Computed values

According to r2SCAN+rVV10, YInTe2 in R-3m has a density of 5.73 g/cm³, an energy above competing phases of 18 meV/atom and a cohesive energy of 4.14 eV/atom. According to DFT (r2SCAN), CaRhSi in P2₁3, cubic has a volume of 21 Å³/atom.